Computed values

rev-vdW-DF2 gives cyclo-SiSiSi_ads at the Rh(211) surface (remark: an adsorbate's atoms are at most weakly bonded to each other; some starts fell apart, so it may be short-lived) a shortest Si-Rh distance (adsorbate Si, surface Rh) of 2.31 Å and a longest Si-Si bond length in the adsorbate of 2.72 Å.